compound	case	method	remark	energy change of the surface reaction, each species adsorbed on its own [eV]
reaction Ru(cymene)* → Ru* + cymene* on Ru(0001)	cymene: p-cymene	r2SCAN+rVV10//rev-vdW-DF2	this method puts whole depositions too far uphill	-0.42